Q: What does GGA-PBEsol give for Au5SrBa4 in P4/mmm?
A: The bulk elastic modulus is 40 GPa.

Task: estimate the SevenNet-l3i5 (machine-learned potential) result for Zr4C2O in C2/m.
Answer: lowest zone-centre optic mode frequency (negative when imaginary) 138.2 cm⁻¹

Task: estimate the r²SCAN result for the (100) surface of LaPt2Ge in Pnma (3.8 Å film).
Answer: workfunction 3.59 eV

Q: What does MACE-MPA-0 (machine-learned potential) give for sulfur substituting for oxygen (S_O) (site 3 of 3) in lutetium pyrogermanate in C2/m (1 in 21)?
A: The substitutional energy is 3.32 eV.